Relaxed structures from a DFT study of interstitial O near the interface of SiO2 on 4H-SiC(11-20)

They can include metastable forms and reference structures, such as a clean host or a free molecule. Learned potentials proposed many of the starting structures, and made any amorphous part.

A periodic cell (C80H4O58Si106, charge -1, net moment 1 μB), relaxed in r2SCAN:
248
Lattice="10.6618 0 0 0 10.0772 0 0.455 0.5969 26.1351" pbc="T T T"
C 8.087 2.13 0.525
Si 2.787 0.17 0.631
C 2.784 2.091 0.631
C 4.533 7.088 0.647
C 6.409 9.532 0.62
Si 8.107 0.227 0.715
Si 4.558 5.195 0.712
C 10.033 7.241 0.734
Si 6.326 7.639 0.661
Si 0.991 2.65 0.792
Si 6.314 2.742 0.768
C 0.915 4.547 0.78
C 6.325 4.614 0.813
Si 9.905 5.371 0.782
C 1.07 9.53 0.76
Si 1.155 7.686 0.892
Si 9 2.745 2.14
Si 0.11 0.186 2.227
Si 5.435 0.165 2.161
Si 3.678 2.683 2.2
C 3.67 4.567 2.232
C 7.256 7.122 2.215
Si 3.706 7.724 2.244
Si 9.031 7.787 2.229
C 3.663 9.628 2.193
C 9.001 9.673 2.225
C 0.093 2.069 2.272
C 5.444 2.053 2.253
C 9.012 4.636 2.261
Si 1.898 5.178 2.285
Si 7.235 5.239 2.305
C 1.969 7.047 2.367
Si 2.789 0.179 3.748
C 2.779 2.072 3.745
C 8.115 2.101 3.716
C 6.345 9.629 3.717
Si 8.114 0.209 3.756
Si 0.997 2.694 3.795
Si 6.335 2.695 3.781
C 1.004 4.575 3.809
C 6.336 4.585 3.804
Si 4.566 5.213 3.775
Si 9.898 5.226 3.8
C 4.601 7.112 3.764
C 9.904 7.128 3.772
Si 1.024 7.733 3.82
Si 6.367 7.745 3.76
C 1.016 9.622 3.757
Si 0.122 0.18 5.304
Si 5.453 0.179 5.281
C 0.115 2.07 5.315
C 5.451 2.071 5.308
Si 3.673 2.695 5.295
Si 9.004 2.705 5.288
C 3.677 4.585 5.303
C 9.007 4.592 5.318
Si 1.903 5.215 5.331
Si 7.231 5.22 5.328
C 1.913 7.11 5.336
C 7.243 7.116 5.297
Si 3.69 7.735 5.303
Si 9.014 7.746 5.309
C 3.679 9.624 5.284
C 9.003 9.637 5.289
Si 2.79 0.178 6.833
Si 8.118 0.183 6.834
C 2.786 2.072 6.828
C 8.116 2.077 6.826
Si 4.569 5.216 6.844
C 4.577 7.111 6.828
C 9.906 7.117 6.838
Si 6.35 7.738 6.836
C 1.012 9.625 6.835
C 6.343 9.626 6.818
Si 1.009 2.697 6.85
Si 6.339 2.697 6.851
C 1.013 4.585 6.853
C 6.343 4.586 6.85
Si 9.901 5.22 6.851
Si 1.021 7.737 6.861
C 5.453 2.072 8.383
C 10.783 2.073 8.376
Si 3.677 2.696 8.376
Si 9.007 2.699 8.378
C 3.681 4.584 8.366
C 9.011 4.587 8.372
Si 1.908 5.216 8.39
Si 7.236 5.217 8.386
C 1.913 7.111 8.381
C 7.243 7.112 8.364
Si 3.688 7.734 8.37
Si 9.017 7.739 8.378
C 3.678 9.622 8.364
C 9.007 9.628 8.365
Si 5.452 10.255 8.37
Si 10.785 10.257 8.379
C 2.792 2.066 9.902
C 8.115 2.073 9.913
Si 1.018 2.699 9.915
Si 6.34 2.697 9.935
C 1.02 4.586 9.916
C 6.346 4.583 9.91
Si 4.571 5.209 9.914
Si 9.907 5.216 9.909
C 4.582 7.106 9.884
C 9.914 7.112 9.901
Si 1.027 7.734 9.922
Si 6.355 7.734 9.904
C 1.01 9.624 9.909
C 6.34 9.625 9.899
Si 2.788 10.252 9.915
Si 8.115 10.257 9.908
C 10.78 2.08 11.439
C 3.695 4.573 11.426
C 9.009 4.586 11.424
Si 7.232 5.21 11.449
C 1.923 7.109 11.441
C 7.268 7.108 11.422
Si 3.698 7.72 11.427
Si 9.037 7.744 11.443
C 3.673 9.613 11.444
C 9.001 9.632 11.435
Si 5.439 10.258 11.444
C 5.464 2.073 11.481
Si 3.678 2.696 11.455
Si 9.012 2.701 11.454
Si 1.928 5.214 11.464
Si 10.781 10.262 11.451
Si 1.04 2.746 12.95
Si 9.936 5.239 12.93
C 4.636 7.045 12.886
Si 6.363 7.735 12.937
C 2.768 2.047 12.952
C 8.146 2.064 13.024
Si 6.361 2.702 13.048
C 1.028 4.63 12.997
C 6.358 4.577 12.997
Si 4.54 5.16 13.044
C 9.935 7.123 12.974
Si 1.064 7.743 12.999
C 0.995 9.617 12.978
C 6.308 9.624 12.958
Si 8.082 10.242 12.976
Si 2.763 10.25 12.994
C 9.052 4.63 14.446
Si 7.284 5.291 14.448
Si 3.835 7.644 14.404
C 8.972 9.559 14.446
C 5.382 2.029 14.547
C 10.86 2.011 14.51
Si 3.607 2.751 14.502
Si 9.097 2.773 14.468
C 3.603 4.564 14.48
C 2.036 7.207 14.522
C 7.239 7.151 14.488
Si 8.998 7.709 14.5
C 3.701 9.497 14.469
Si 5.422 10.207 14.531
Si 10.689 10.195 14.481
Si 1.96 5.306 14.582
H 8.493 9.943 15.353
O 0.775 2.44 15.635
H 2.988 2.132 15.699
O 4.746 7.279 15.747
O 6.567 4.929 15.847
O 0.908 5.083 15.837
O 9.686 6.965 15.823
O 0.539 9.47 15.847
O 3.04 9.472 15.8
O 6.197 9.476 15.798
O 5.781 2.393 15.889
Si 9.979 5.347 15.898
Si 1.756 8.403 15.94
O 8.594 2.346 15.963
Si 6.271 7.827 15.956
Si 5.944 3.752 16.729
O 9.376 4.621 17.222
O 1.608 7.627 17.349
Si 8.635 3.177 17.357
O 6.907 7.501 17.431
O 4.672 4.32 17.544
O 7.099 3.364 17.808
O 9.374 2.318 18.487
Si 1.646 7.838 18.94
Si 7.119 8.131 18.918
O 8.542 8.924 18.977
Si 4.511 4.245 19.137
O 3.237 8.002 19.242
O 5.785 9.036 19.159
O 0.578 9.012 19.308
O 4.136 2.743 19.523
O 3.57 10.399 19.641
O 3.405 5.245 19.696
O 5.924 4.558 19.833
O 1.234 6.583 19.896
Si 4.327 9.014 19.853
Si 9.786 9.265 19.979
Si 9.143 2.177 20.068
O 7.216 7.096 20.16
Si 3.257 1.705 20.342
O 1.693 2.089 20.291
O 9.611 0.704 20.473
O 7.607 2.468 20.477
Si 2.313 5.737 20.768
O 10.069 3.214 20.882
Si 6.76 3.753 20.953
Si 0.922 3.02 21.362
O 9.734 8.438 21.365
O 4.534 8.675 21.421
O 1.597 4.481 21.477
O 7.738 4.894 21.525
Si 7.173 6.4 21.621
O 3.672 1.66 21.9
O 3.017 6.589 21.961
O 5.705 3.311 22.073
O 5.651 6.42 22.186
Si 4.37 7.383 22.372
Si 4.922 2.119 22.792
O 1.013 2.304 22.826
O 8.104 7.076 22.756
Si 9.016 8.399 22.802
O 5.891 0.865 23.007
O 8.044 9.64 23.12
Si 7.201 0.67 23.93
O 8.049 2.055 23.935
O 4.343 7.897 23.901
O 10.158 8.311 23.954
O 10.029 3.788 24.066
O 4.41 2.696 24.195
Si 0.845 3.147 24.19
O 2.206 4.043 24.371
O 7.578 4.581 24.443
Si 8.627 3.324 24.755
Si 3.595 3.648 25.179
Si 3.936 8.363 25.378
Si 10.298 8.999 25.402
O 6.474 10.473 25.384
O 4.323 5.07 25.526
Si 7.755 5.816 25.506
O 7.435 7.438 25.463
O 0.961 9.975 25.53
O 3.854 10.002 25.489
O 9.14 10.131 25.525
O 0.74 2.463 25.657
H 6.009 2.902 25.735
O 9.366 5.675 25.677
O 2.449 7.754 25.707
H 1.895 5.532 26.041

A periodic cell (C80H4O58Si106, charge -1, net moment 1 μB), relaxed in r2SCAN:
248
Lattice="10.6618 0 0 0 10.0772 0 0.455 0.5969 26.1351" pbc="T T T"
C 8.092 2.11 0.525
Si 2.801 0.142 0.593
C 2.828 2.075 0.566
C 6.399 9.522 0.631
Si 8.101 0.213 0.717
Si 1.017 2.626 0.741
Si 4.567 5.199 0.739
C 4.545 7.079 0.677
C 10.038 7.218 0.742
Si 6.332 7.626 0.669
C 1.076 9.508 0.739
Si 6.323 2.725 0.773
C 0.923 4.526 0.77
C 6.329 4.597 0.816
Si 9.91 5.349 0.776
Si 1.163 7.664 0.879
Si 9.015 2.725 2.126
Si 5.439 0.147 2.17
Si 0.118 0.168 2.21
C 0.116 2.052 2.243
Si 3.691 2.663 2.176
C 3.678 4.548 2.249
C 7.263 7.107 2.226
Si 9.039 7.769 2.232
C 3.664 9.616 2.187
C 9.005 9.656 2.23
C 5.455 2.035 2.262
C 9.02 4.617 2.263
Si 1.904 5.159 2.28
Si 7.243 5.223 2.304
Si 3.71 7.713 2.251
C 1.973 7.03 2.366
Si 2.793 0.165 3.739
C 2.787 2.056 3.733
C 8.129 2.085 3.716
C 6.35 9.613 3.73
Si 8.122 0.192 3.758
Si 1.006 2.676 3.78
Si 6.346 2.68 3.781
C 1.01 4.557 3.81
C 6.344 4.57 3.812
Si 4.571 5.196 3.784
Si 9.904 5.209 3.8
C 4.604 7.097 3.777
C 9.909 7.111 3.782
Si 1.029 7.715 3.816
Si 6.373 7.729 3.766
C 1.02 9.605 3.755
Si 0.129 0.163 5.301
Si 5.46 0.163 5.285
C 0.124 2.054 5.314
C 5.459 2.056 5.314
Si 3.68 2.679 5.287
Si 9.013 2.689 5.286
C 3.683 4.569 5.318
C 9.015 4.576 5.326
Si 1.908 5.198 5.331
Si 7.239 5.204 5.333
C 1.917 7.094 5.341
C 7.249 7.1 5.31
Si 3.695 7.72 5.308
Si 9.02 7.729 5.315
C 3.683 9.61 5.286
C 9.01 9.62 5.298
Si 2.797 0.162 6.833
Si 8.126 0.168 6.84
C 2.793 2.057 6.828
C 8.124 2.062 6.832
C 4.582 7.096 6.843
Si 6.356 7.723 6.845
C 1.019 9.611 6.842
C 6.349 9.611 6.83
Si 1.015 2.681 6.852
Si 6.346 2.682 6.853
C 1.02 4.569 6.863
C 6.351 4.572 6.864
Si 4.576 5.201 6.854
Si 9.907 5.204 6.858
C 9.911 7.101 6.85
Si 1.026 7.722 6.862
C 5.458 2.058 8.389
C 10.787 2.059 8.391
Si 3.681 2.68 8.373
Si 9.012 2.684 8.381
C 3.689 4.569 8.389
C 9.019 4.572 8.388
Si 1.913 5.2 8.397
Si 7.244 5.203 8.397
C 1.917 7.096 8.388
C 7.247 7.098 8.381
Si 3.694 7.719 8.381
Si 9.022 7.724 8.388
C 3.686 9.608 8.373
C 9.014 9.613 8.378
Si 5.462 10.24 8.377
Si 10.792 10.243 8.386
C 2.79 2.054 9.899
C 8.12 2.059 9.919
Si 1.013 2.681 9.938
Si 6.345 2.682 9.935
C 1.028 4.569 9.931
C 6.36 4.571 9.933
Si 4.584 5.2 9.93
Si 9.915 5.202 9.922
C 4.588 7.093 9.908
C 9.918 7.098 9.918
Si 1.03 7.724 9.921
Si 6.363 7.722 9.921
C 1.019 9.613 9.922
C 6.349 9.612 9.914
Si 2.798 10.236 9.918
Si 8.126 10.241 9.921
Si 3.673 2.678 11.435
C 1.923 7.099 11.438
C 7.271 7.098 11.449
Si 3.702 7.708 11.449
C 5.45 2.063 11.475
C 10.771 2.061 11.483
Si 9.005 2.683 11.461
C 3.7 4.565 11.464
C 9.033 4.572 11.453
Si 1.928 5.203 11.47
Si 7.257 5.202 11.47
Si 9.043 7.727 11.464
C 3.689 9.597 11.455
C 9.016 9.614 11.453
Si 5.457 10.246 11.458
Si 10.789 10.244 11.469
C 2.738 2.026 12.904
C 4.635 7.061 12.944
C 8.092 2.047 12.998
Si 1.016 2.707 13.022
Si 6.336 2.688 13.035
C 1.069 4.579 13.014
C 6.383 4.575 13.024
Si 4.6 5.171 13.02
Si 9.948 5.22 12.976
C 9.938 7.104 13.003
Si 1.047 7.739 12.996
Si 6.384 7.739 12.976
C 1.006 9.613 13.005
C 6.347 9.626 12.976
Si 2.771 10.226 12.987
Si 8.121 10.222 13.005
C 2.14 7.047 14.309
Si 3.577 2.583 14.43
Si 8.985 2.745 14.444
C 10.725 2.063 14.533
C 9.041 4.622 14.492
Si 2.01 5.242 14.546
Si 7.29 5.309 14.514
C 7.26 7.171 14.527
Si 3.816 7.71 14.482
C 3.737 9.557 14.473
C 9.044 9.555 14.497
Si 5.481 10.216 14.547
Si 10.75 10.246 14.526
C 5.363 2.026 14.553
C 3.745 4.466 14.577
Si 9.031 7.702 14.553
H 8.543 9.938 15.394
H 2.862 2.136 15.632
O 0.989 5.1 15.796
O 4.738 7.297 15.787
O 6.219 9.479 15.814
O 3.286 9.82 15.828
O 0.385 2.494 15.917
O 5.509 2.679 15.855
O 6.423 5.013 15.866
Si 10.046 5.333 15.931
O 9.698 6.932 15.873
O 0.712 9.75 15.917
O 8.5 2.331 15.97
Si 4.991 4.258 15.994
Si 6.281 7.836 16.008
Si 2.031 9.323 16.76
Si 9.757 2.799 16.926
O 9.652 4.415 17.221
O 1.859 7.742 17.211
O 4.346 4.555 17.424
O 6.875 7.514 17.478
O 2.245 9.855 18.232
O 9.824 2.01 18.295
Si 1.927 8.104 18.86
Si 4.561 4.151 18.971
Si 7.133 8.16 18.963
O 8.587 8.855 18.976
O 4.148 2.604 19.157
O 5.925 9.207 19.222
O 6.121 4.304 19.347
O 3.518 8.008 19.392
O 0.528 8.739 19.487
O 1.59 6.589 19.614
Si 9.376 2.07 19.848
O 7.822 2.46 19.964
O 3.712 5.063 19.953
Si 9.789 9.16 20.04
Si 4.55 9.019 20.062
O 1.774 2.143 20.204
O 7.103 7.102 20.188
Si 3.346 1.813 20.305
O 3.824 10.399 20.312
O 9.677 0.637 20.469
Si 6.982 3.686 20.568
O 10.158 3.191 20.69
Si 2.45 5.774 20.677
O 7.851 4.88 21.215
Si 0.996 3.095 21.258
O 1.568 4.589 21.369
O 9.543 8.409 21.441
O 4.939 8.479 21.54
Si 7.16 6.288 21.588
O 3.691 2.306 21.821
O 6.077 3.185 21.785
O 3.062 6.613 21.953
O 5.666 6.108 22.219
Si 4.486 7.212 22.414
O 1.018 2.37 22.731
Si 5.041 2.363 22.671
O 8.019 6.952 22.799
Si 8.856 8.332 22.869
O 5.746 0.957 23.038
O 7.84 9.538 23.211
Si 7.062 0.669 23.933
O 8.004 2 23.944
O 4.432 7.741 23.954
O 10.042 8.266 23.987
Si 0.854 3.142 24.13
O 4.654 3.066 24.066
O 10.012 3.74 24.053
O 2.225 4.027 24.336
O 7.574 4.545 24.443
Si 8.612 3.274 24.736
Si 3.642 3.708 25.119
Si 3.958 8.299 25.373
Si 10.276 8.972 25.406
O 6.413 10.493 25.425
Si 7.757 5.789 25.494
O 7.439 7.416 25.481
O 0.959 9.93 25.513
O 3.85 9.943 25.462
O 9.144 10.12 25.544
O 0.77 2.443 25.604
O 4.269 5.143 25.573
O 9.367 5.65 25.675
O 2.461 7.713 25.709
H 6.005 2.882 25.755
H 1.901 5.527 26.037

A periodic cell (C80H4O58Si106, charge -2), relaxed in r2SCAN:
248
Lattice="10.6618 0 0 0 10.0772 0 0.455 0.5969 26.1351" pbc="T T T"
C 8.052 2.124 0.519
Si 2.763 0.177 0.612
C 2.794 2.103 0.583
C 6.366 9.535 0.629
Si 8.067 0.236 0.709
Si 4.536 5.216 0.725
C 4.519 7.102 0.669
C 10.004 7.242 0.731
Si 6.31 7.641 0.664
C 1.039 9.533 0.75
Si 0.99 2.663 0.778
Si 6.291 2.744 0.772
C 0.904 4.56 0.788
C 6.305 4.617 0.81
Si 9.888 5.371 0.771
Si 1.127 7.691 0.884
Si 8.992 2.748 2.126
Si 0.092 0.2 2.22
Si 5.419 0.17 2.176
Si 3.67 2.691 2.183
C 3.662 4.577 2.25
C 7.243 7.13 2.222
Si 9.017 7.796 2.228
C 3.642 9.643 2.194
C 8.978 9.684 2.227
C 0.094 2.083 2.276
C 5.433 2.06 2.269
C 8.999 4.642 2.26
Si 1.888 5.191 2.287
Si 7.222 5.246 2.3
Si 3.691 7.741 2.251
C 1.954 7.062 2.366
Si 2.78 0.196 3.749
C 2.775 2.088 3.746
C 8.115 2.115 3.722
C 6.337 9.642 3.734
Si 8.108 0.221 3.762
Si 0.993 2.708 3.8
Si 6.333 2.708 3.786
C 1 4.59 3.818
C 6.333 4.599 3.812
Si 4.561 5.226 3.784
Si 9.892 5.238 3.797
C 4.593 7.127 3.774
C 9.897 7.142 3.775
Si 1.018 7.748 3.82
Si 6.361 7.758 3.766
C 1.006 9.637 3.761
Si 0.126 0.198 5.313
Si 5.456 0.196 5.294
C 0.12 2.088 5.333
C 5.455 2.089 5.323
Si 3.676 2.712 5.298
Si 9.008 2.722 5.295
C 3.68 4.603 5.32
C 9.011 4.609 5.326
Si 1.904 5.233 5.337
Si 7.235 5.236 5.333
C 1.914 7.129 5.337
C 7.245 7.133 5.305
Si 3.692 7.754 5.311
Si 9.017 7.762 5.314
C 3.679 9.643 5.292
C 9.005 9.654 5.301
Si 2.801 0.199 6.846
C 2.797 2.094 6.84
C 8.128 2.098 6.843
C 4.588 7.133 6.838
C 9.916 7.138 6.844
Si 6.362 7.758 6.845
C 1.023 9.648 6.849
C 6.354 9.647 6.834
Si 8.132 0.203 6.85
Si 1.018 2.718 6.87
Si 6.35 2.718 6.862
C 1.025 4.606 6.868
C 6.356 4.607 6.863
Si 4.58 5.238 6.857
Si 9.912 5.24 6.859
Si 1.032 7.758 6.865
Si 0.145 0.205 8.404
Si 5.476 0.201 8.388
C 5.471 2.097 8.4
C 10.8 2.099 8.41
Si 3.692 2.72 8.386
Si 9.025 2.723 8.397
C 3.702 4.609 8.39
C 9.032 4.611 8.389
Si 1.926 5.241 8.404
Si 7.257 5.242 8.396
C 1.932 7.137 8.378
C 7.262 7.137 8.372
Si 3.707 7.757 8.384
Si 9.038 7.762 8.391
C 3.699 9.647 8.378
C 9.029 9.652 8.384
C 2.811 2.096 9.913
C 8.141 2.099 9.937
Si 6.365 2.724 9.949
C 1.051 4.611 9.936
C 6.379 4.612 9.928
Si 4.603 5.245 9.934
Si 9.94 5.244 9.924
C 4.612 7.137 9.901
C 9.945 7.139 9.909
Si 1.058 7.764 9.925
Si 6.387 7.762 9.92
C 1.042 9.657 9.933
C 6.373 9.653 9.918
Si 2.82 10.278 9.934
Si 8.151 10.281 9.938
Si 1.034 2.725 9.961
C 9.062 4.613 11.45
C 7.315 7.142 11.428
C 1.948 7.15 11.424
C 5.478 2.107 11.49
C 10.802 2.105 11.511
Si 3.699 2.728 11.452
Si 9.037 2.727 11.484
C 3.727 4.612 11.465
Si 7.288 5.246 11.46
Si 1.955 5.262 11.483
Si 3.728 7.747 11.455
Si 9.087 7.766 11.467
C 3.72 9.643 11.462
C 9.054 9.656 11.463
Si 5.489 10.29 11.471
Si 10.828 10.285 11.499
C 2.771 2.077 12.922
C 4.697 7.116 12.926
C 8.132 2.09 13.029
C 1.104 4.633 13.022
C 6.419 4.618 13.005
Si 4.633 5.236 13.018
Si 9.995 5.266 12.969
C 9.988 7.147 12.992
Si 6.427 7.782 12.954
C 1.049 9.657 13.032
C 6.4 9.673 12.978
Si 2.808 10.274 13.002
Si 8.172 10.265 13.022
Si 6.371 2.733 13.054
Si 1.05 2.768 13.06
Si 1.132 7.759 13.053
Si 3.608 2.658 14.443
C 2.138 7.14 14.386
Si 9.027 2.785 14.489
C 9.09 4.66 14.48
Si 7.354 5.352 14.47
C 7.318 7.208 14.487
Si 3.794 7.72 14.451
Si 9.09 7.738 14.54
C 3.797 9.588 14.457
C 9.103 9.594 14.52
C 5.39 2.071 14.579
C 10.766 2.107 14.591
C 3.788 4.536 14.573
Si 2.046 5.381 14.556
Si 5.528 10.248 14.55
Si 10.809 10.287 14.566
H 8.584 9.96 15.414
H 2.873 2.229 15.64
O 4.776 7.318 15.746
O 6.511 5.034 15.819
O 1.024 5.086 15.803
O 6.266 9.487 15.814
O 3.385 9.901 15.817
O 5.515 2.736 15.887
Si 10.093 5.374 15.912
O 9.745 6.974 15.871
O 8.536 2.395 16.026
O 0.405 2.519 15.99
Si 5.051 4.346 15.961
Si 6.318 7.833 15.951
O 0.773 9.833 15.993
Si 2.143 9.587 16.801
Si 9.782 2.882 16.997
O 9.662 4.509 17.223
O 4.511 4.778 17.401
O 6.96 7.435 17.394
O 2.062 8.108 17.491
O 2.405 0.608 17.951
O 9.877 2.212 18.423
O 3.605 2.853 18.771
Si 4.569 4.13 18.874
Si 6.992 8.005 18.919
Si 1.71 7.844 19.057
O 5.55 8.716 19.051
O 8.303 8.946 19.069
Si 3.013 1.423 19.204
O 6.109 3.806 19.248
O 10.921 8.504 19.289
O 1.682 6.326 19.632
O 4.274 0.656 19.89
O 4.017 5.213 19.932
O 2.918 8.555 19.854
Si 9.646 2.135 20.045
Si 9.626 9.133 20.002
O 7.098 6.96 20.148
Si 4.394 9.149 20.087
O 1.772 1.609 20.187
O 8.067 2.431 20.315
O 9.826 0.576 20.376
Si 6.898 3.472 20.633
Si 2.643 5.568 20.724
O 10.622 3.006 20.936
O 1.995 4.261 21.344
O 7.611 4.761 21.303
O 9.46 8.416 21.43
Si 1.61 2.645 21.46
Si 7.085 6.238 21.601
O 4.8 8.628 21.558
O 5.785 3.003 21.676
O 3.046 6.6 21.936
O 3.294 2.205 21.965
O 5.6 6.231 22.245
Si 4.415 7.312 22.418
Si 4.716 2.269 22.63
O 7.993 6.924 22.77
Si 8.765 8.346 22.864
O 1.073 2.083 22.952
O 5.538 0.912 23.068
O 7.71 9.532 23.197
Si 6.897 0.674 23.905
O 7.848 2.002 23.926
O 4.586 3.08 24.049
O 9.958 3.635 24.025
O 4.357 7.818 23.952
O 9.966 8.309 23.971
Si 0.799 3.04 24.183
O 2.13 4.012 24.378
O 7.549 4.558 24.434
Si 8.54 3.245 24.703
Si 3.584 3.717 25.108
Si 3.915 8.345 25.39
Si 10.238 9.004 25.394
O 6.34 10.483 25.433
Si 7.746 5.793 25.49
O 7.423 7.423 25.478
O 0.925 9.957 25.519
O 3.8 9.982 25.479
O 9.109 10.153 25.531
O 4.221 5.156 25.569
O 0.687 2.46 25.704
O 9.36 5.652 25.659
O 2.426 7.741 25.716
H 5.962 2.908 25.755
H 1.883 5.544 26.049

A periodic cell (C80H4O58Si106), relaxed in r2SCAN:
248
Lattice="10.6618 0 0 0 10.0772 0 0.455 0.5969 26.1351" pbc="T T T"
C 8.05 2.12 0.518
Si 2.761 0.176 0.608
C 2.793 2.099 0.582
C 6.365 9.528 0.617
Si 8.065 0.234 0.703
Si 4.534 5.212 0.719
C 4.516 7.098 0.665
C 10.004 7.238 0.74
Si 6.308 7.634 0.656
Si 0.991 2.661 0.777
Si 6.289 2.738 0.766
C 0.902 4.556 0.792
C 6.302 4.611 0.808
Si 9.886 5.367 0.769
C 1.039 9.53 0.754
Si 1.126 7.685 0.885
Si 8.988 2.744 2.119
Si 0.086 0.197 2.219
Si 5.414 0.167 2.165
Si 3.667 2.688 2.177
C 3.658 4.574 2.25
C 7.237 7.125 2.224
Si 3.688 7.737 2.245
Si 9.011 7.792 2.228
C 3.638 9.639 2.195
C 8.973 9.68 2.229
C 0.09 2.08 2.279
C 5.429 2.056 2.269
C 8.995 4.638 2.262
Si 1.884 5.188 2.285
Si 7.217 5.24 2.295
C 1.951 7.059 2.375
Si 2.773 0.192 3.744
C 2.769 2.084 3.747
C 8.109 2.111 3.725
C 6.33 9.637 3.733
Si 8.1 0.218 3.756
Si 0.987 2.704 3.796
Si 6.327 2.704 3.779
C 0.993 4.587 3.822
C 6.326 4.594 3.814
Si 4.554 5.222 3.778
Si 9.885 5.234 3.794
C 4.585 7.123 3.778
C 9.889 7.138 3.783
Si 1.009 7.745 3.819
Si 6.353 7.754 3.76
C 0.999 9.634 3.766
Si 0.115 0.195 5.307
Si 5.446 0.192 5.285
C 0.111 2.084 5.336
C 5.447 2.085 5.325
Si 3.668 2.708 5.29
Si 8.999 2.718 5.288
C 3.671 4.599 5.323
C 9.002 4.605 5.332
Si 1.896 5.228 5.332
Si 7.225 5.232 5.327
C 7.234 7.129 5.312
Si 3.682 7.75 5.305
Si 9.005 7.759 5.311
C 3.67 9.638 5.296
C 8.995 9.65 5.305
C 1.904 7.124 5.351
Si 2.789 0.195 6.837
Si 8.118 0.201 6.842
C 2.787 2.089 6.843
C 8.117 2.094 6.848
Si 4.569 5.232 6.85
C 4.573 7.128 6.848
Si 6.348 7.755 6.84
C 6.341 9.643 6.838
Si 1.008 2.713 6.861
Si 6.34 2.714 6.854
C 1.013 4.602 6.874
C 6.344 4.603 6.869
Si 9.9 5.236 6.854
C 9.902 7.134 6.856
Si 1.014 7.757 6.863
C 1.01 9.643 6.856
Si 5.461 0.199 8.38
Si 10.789 0.203 8.392
C 5.458 2.093 8.405
C 10.787 2.095 8.412
Si 3.681 2.714 8.376
Si 9.011 2.719 8.389
C 3.688 4.604 8.396
C 9.018 4.608 8.396
Si 1.912 5.232 8.396
Si 7.243 5.237 8.39
C 1.914 7.13 8.402
C 7.244 7.133 8.384
Si 3.692 7.755 8.378
Si 9.016 7.761 8.383
C 3.684 9.642 8.385
C 9.012 9.649 8.391
C 2.796 2.09 9.918
C 8.127 2.099 9.944
Si 1.019 2.717 9.945
Si 6.352 2.72 9.941
C 1.033 4.606 9.941
C 6.365 4.608 9.936
Si 4.591 5.233 9.924
Si 9.918 5.238 9.92
C 4.593 7.129 9.912
C 9.913 7.137 9.926
Si 1.02 7.769 9.918
Si 6.366 7.763 9.914
C 1.022 9.653 9.942
C 6.355 9.65 9.926
Si 2.803 10.274 9.923
Si 8.131 10.282 9.928
Si 3.688 2.712 11.444
C 1.942 7.133 11.444
Si 3.713 7.754 11.437
C 5.465 2.103 11.497
C 10.783 2.103 11.506
Si 9.015 2.727 11.482
C 3.714 4.6 11.47
C 9.046 4.615 11.461
Si 1.943 5.229 11.465
Si 7.266 5.239 11.461
C 7.266 7.138 11.456
Si 9.048 7.775 11.464
C 3.702 9.636 11.471
C 9.027 9.659 11.473
Si 5.474 10.29 11.466
Si 10.799 10.291 11.482
C 2.76 2.066 12.93
C 8.118 2.102 13.045
Si 1.032 2.739 13.037
C 1.089 4.613 13.018
C 6.405 4.62 13.019
Si 4.619 5.195 13.016
Si 9.968 5.26 12.972
C 4.62 7.095 12.951
C 9.96 7.151 13.006
Si 1.047 7.807 12.979
Si 6.408 7.799 12.984
C 1.025 9.669 13.041
C 6.371 9.675 12.992
Si 2.796 10.272 12.998
Si 8.148 10.28 13.023
Si 6.358 2.73 13.053
C 2.227 7.063 14.216
Si 3.605 2.622 14.454
Si 9.014 2.804 14.508
C 9.081 4.685 14.498
Si 2.055 5.247 14.515
Si 7.334 5.359 14.487
C 7.29 7.22 14.51
Si 3.872 7.776 14.525
Si 9.055 7.771 14.55
C 3.777 9.608 14.493
C 9.075 9.621 14.522
C 5.389 2.07 14.585
C 10.758 2.138 14.582
C 3.781 4.504 14.582
Si 5.529 10.263 14.57
Si 10.777 10.32 14.568
H 8.563 9.988 15.421
H 2.879 2.208 15.659
O 6.486 5.048 15.831
O 1.045 5.292 15.783
O 4.779 7.329 15.809
O 6.253 9.499 15.834
O 3.362 9.917 15.842
O 0.438 2.623 15.941
O 5.525 2.73 15.886
Si 10.075 5.432 15.92
O 9.735 7.03 15.87
Si 5.047 4.326 16.001
Si 6.341 7.854 16.014
O 0.762 9.844 15.967
O 8.571 2.424 16.057
Si 2.104 9.605 16.829
Si 9.825 2.923 17.017
O 9.717 4.555 17.228
O 4.485 4.753 17.422
O 6.978 7.455 17.433
O 1.985 8.071 17.374
O 2.362 0.582 17.988
O 9.96 2.246 18.423
O 3.617 2.8 18.743
Si 4.585 4.072 18.897
Si 1.94 7.784 19
Si 7.237 8.028 18.955
O 8.717 8.678 18.959
Si 2.999 1.402 19.24
O 6.135 3.756 19.213
O 6.01 9.048 19.184
O 3.413 8.269 19.44
O 0.674 8.637 19.519
O 1.778 6.277 19.562
O 4.23 0.603 19.903
O 4.065 5.127 19.983
Si 4.634 9.143 20.027
Si 9.877 9.088 20.039
Si 9.675 2.127 20.052
O 1.755 1.612 20.201
O 7.152 6.962 20.153
O 9.826 0.558 20.327
O 8.094 2.423 20.274
Si 6.92 3.45 20.617
Si 2.682 5.542 20.728
O 10.623 2.995 20.969
O 7.62 4.747 21.281
O 1.982 4.271 21.36
Si 1.619 2.648 21.485
O 9.577 8.401 21.454
O 4.846 8.624 21.532
Si 7.118 6.227 21.605
O 5.805 2.978 21.654
O 3.315 2.221 21.934
O 3.07 6.629 21.889
O 5.629 6.236 22.241
Si 4.444 7.32 22.402
Si 4.732 2.259 22.621
O 8.039 6.919 22.751
Si 8.813 8.34 22.859
O 1.102 2.072 22.97
O 5.551 0.898 23.055
O 7.748 9.527 23.167
Si 6.916 0.656 23.887
O 7.854 1.993 23.922
O 4.351 7.829 23.933
O 4.587 3.069 24.04
O 9.961 3.627 24.02
O 9.987 8.292 23.988
Si 0.801 3.036 24.191
O 2.13 4.01 24.385
O 7.55 4.553 24.429
Si 8.542 3.239 24.694
Si 3.587 3.711 25.101
Si 3.914 8.344 25.379
Si 10.24 8.998 25.404
O 6.35 10.455 25.414
Si 7.746 5.787 25.487
O 7.422 7.416 25.474
O 0.927 9.955 25.531
O 3.8 9.981 25.479
O 9.113 10.148 25.532
O 4.224 5.149 25.564
O 0.682 2.456 25.711
O 9.359 5.644 25.661
O 2.427 7.738 25.72
H 5.958 2.889 25.753
H 1.881 5.539 26.051
